Compound  Space group  Case  Functional  Result
Bi3Pu4Sb  Pm-3m  -  HSE  computed bandgap 0.00 eV
Y2Ni3ZnGa4  P-4m2  neutral Ni-on-Y antisite, 30-atom cell, from the pure elements  GGA-PBEsol  energy of formation 3.85 eV
Cu4Y3Zn2(110) slab  C2/m  7.8 Å thick film  HSE  electronic density of states near the Fermi level (within about 0.2 eV) 0.658 states/eV per atom
OsTlO3  R-3  -  r²SCAN  lattice parameter along the a axis 5.341 Å; lattice parameter c 20.51 Å; mass density 8.701 g/cm^3; mean distance to the closest neighbouring atom 2.063 Å; min. internuclear distance 1.948 Å